Computed values

tetragonal TiPt2Ni intermetallic (I4/mmm, No. 139) by HSE06 (remark: doubtful: it includes the strain energy of another functional's geometry) → formation enthalpy -0.85 eV atom⁻¹